Calculated properties

Q: What does DFT-r2SCAN give for the (012) surface of SrNi2P4 [Fddd, #70] (nonmagnetic calculation)?
A: The surface formation energy is 0.9 J/m².

Q: What does r2SCAN+rVV10 give for the (100) surface of aragonite-type strontium carbonate?
A: The surface formation energy is 0.7 J/m².

Q: What does DFT-r2SCAN give for the (150) surface of Hf3ZnO [Cmcm, #63]?
A: The surface formation energy is 1.8 J/m².

Q: What does r2SCAN+rVV10 give for the (11-20) surface of LaPd3H6 [R3, #146]?
A: The surface formation energy is 0.9 J/m².

Q: What does r2SCAN+rVV10 give for the (211) surface of AgInSiS4 [I-4, #82] (remark: may be polar)?
A: The surface formation energy is 0.6 J/m².

Q: What does DFT-r2SCAN give for the (111) surface of LiRu2Si [Fm-3m, #225]?
A: The surface formation energy is 2.1 J/m².

Q: What does DFT-r2SCAN give for the (10-10) surface of 2H-silicon carbide?
A: The surface formation energy is 2.6 J/m².
When SiC (phase not stated) is measured, the mean surface energy is 2.8 J/m² (ceramic).

Q: What does r2SCAN+rVV10 give for the (201) surface of Pd4AuIn3 [P4/mmm]?
A: The surface formation energy is 1.4 J/m².